Calculated properties

formula, space group, case, theory, ρ_0 [μΩ-cm], ρ_res/c (c = defect concentration) [μΩ cm per % of sites]
CuAl2, I4/mcm, "randomly placed Mo atoms on Al sites, 2.9 per 100 lattice sites, or 4% of the Al sites, atoms at rest, averaged over directions", LDA + Kubo-Greenwood on PBEsol geometries, 49.4, 17